cubic BaPbO3 (Pm-3m) / WC (remark: doubtful) / density of states N(E) averaged over approximately E_F ± 0.2 eV 0.159 states/eV per atom